Calculated properties

HfZr2TiO8 (I-42m) (+3% uniaxial strain along [100]) was studied in GGA-PBE, where its average electron effective mass equals 2.90 m_e.